Sr2Pd3Cu [P63/mmc] by r2SCAN meta-GGA -> volume 20 Å³/atom
K4SrP2S8 [Ibam] by r2SCAN+rVV10 -> volume 26 Å³/atom
RbAgThSe3 [Cmcm] by r2SCAN+rVV10 -> volume 29 Å³/atom
La4Pd2N [C2/m] by r2SCAN meta-GGA -> volume 25 Å³/atom
Li2MgPd3O8 [R-3m] by r2SCAN meta-GGA -> volume 11 Å³/atom
TmCoC2 [Amm2] by r2SCAN meta-GGA -> volume 11 Å³/atom
Rb2TlNpO6 [I4/mmm] by r2SCAN meta-GGA -> volume 17 Å³/atom
Cs2KPtO2 [Pnnm] by r2SCAN+rVV10 -> volume 25 Å³/atom
KTl2SnBr6 [P21/c] by r2SCAN+rVV10 -> volume 34 Å³/atom
Sr3Np2PuN6 [C2/m] by r2SCAN meta-GGA -> volume 17 Å³/atom
LaYAs2 [P4/mmm] by r2SCAN+rVV10 -> volume 27 Å³/atom
Rb3Tl3CdBr8 [R-3m] by r2SCAN+rVV10 -> volume 39 Å³/atom